First-principles data

| compound | space group | system | method | density of states within about 0.4 eV of the Fermi level [states/eV per atom] |
|---|---|---|---|---|
| Mg7YZn5 | Cm | Zn_Mg^0 (next to 7 Mg, 1 Y and 6 Zn), 26-atom cell | hybrid DFT (HSE06) | 0.264 |